We ran optB88-vdW//rev-vdW-DF2 on the conversion of acac* and O* into CH3C(O)CHC(CH2)O* and OH* over Mo(111) (acac: acetylacetonate) (remark: the same calculation in rev-vdW-DF2 missed its lab check) and found that its activation energy E_a (reference: reactants adsorbed separately) is 0.84 eV. We ran optB88-vdW//rev-vdW-DF2 on the surface reaction IrCl3* + Si* ⟶ IrCl2* + SiCl* on the Ir(111) slab (remark: the same calculation in rev-vdW-DF2 missed its lab check; the barrier may be too low, as DFT didn't follow the whole path; a lower minimum lies just before the saddle) and found that its activation energy E_a (reference: reactants adsorbed separately) is 0.06 eV. When the surface reaction CH2CHCH* + O* ⟶ CH2CHC* + OH* on the Ru(0001) slab is calculated with r2SCAN+rVV10//rev-vdW-DF2 (remark: the same calculation in rev-vdW-DF2 missed its lab check), the activation energy E_a (reference: reactants adsorbed separately) is 1.54 eV. We ran RPBE//rev-vdW-DF2 on the Langmuir–Hinshelwood step cyclo[CCH2CH2CH(O)CHCH2CH2CH](a) + O(a) → cyclo[CCH(O)CH2CH2CCHCH2CH2](a) + OH(a) over Rh(211) and found that its activation energy E_a (reference: reactants adsorbed separately) is 1.93 eV. We ran rev-vdW-DF2 on the surface reaction SiBr* + H* → HBr* + Si* on the Si-terminated tetragonal WSi2(112) surface (remark: this method missed its lab check) and found that its activation energy E_a (reference: reactants adsorbed separately) is 1.41 eV. When the reaction Al(CH3)2* + CuI* → Al(CH3)2I* + Cu* on Cu(111) is calculated with RPBE//rev-vdW-DF2 (remark: the saddle is only one stage's, and another may be higher; DFT didn't follow the whole path), the activation energy E_a (reference: reactants adsorbed separately) is 0.15 eV. We ran r2SCAN+rVV10//rev-vdW-DF2 on the reaction CH3* + O* → CH2* + OH* on Ni(111) (remark: the same calculation in rev-vdW-DF2 missed its lab check) and found that its activation energy E_a (reference: reactants adsorbed separately) is 1.25 eV. We ran optB88-vdW//rev-vdW-DF2 on the reaction SiN(CH3)2* + H* → HN(CH3)2* + Si* on Si-terminated tetragonal MoSi2(112) (remark: the same calculation in rev-vdW-DF2 missed its lab check; the saddle is only one stage's, and another may be higher; DFT didn't follow the whole path) and found that its activation energy E_a (reference: reactants adsorbed separately) is 1.20 eV.